Task: estimate the PET-OMAD-S (machine-learned potential) result for HfPdCuIn (F-43m).
Answer: bulk modulus 138 GPa

Q: What does r²SCAN+D3(BJ)-ATM give for Al4Se4BrClI2 (P1) (remark: doubtful)?
A: The hole mass (harmonic mean over directions) is 0.731 m_e.

Task: estimate the rVV10 result for In4Bi3SbS4 (P1).
Answer: shear modulus (Hill average) 8.73 GPa, Young's modulus (Hill average) 22.67 GPa, highest zone-centre vibration of the computed cell 250.8 cm⁻¹, energy of mixing from InSbS and InBiS in the C2/m structure 0.191 meV/atom and Poisson's ratio (Hill average) 0.298

Task: estimate the PBE0 result for C11b FeAl2.
Answer: computed smallest direct gap 2.264 eV